Simulation summary

| Crystal | Space group | Method | Remark | E_mix (ref. PtIn₂ and PtMg₂, both Fm3̄m) [meV atom⁻¹] |
|---|---|---|---|---|
| PtMgIn | F-43m | WC | doubtful: it includes the strain energy of another functional's geometry | -50.09 |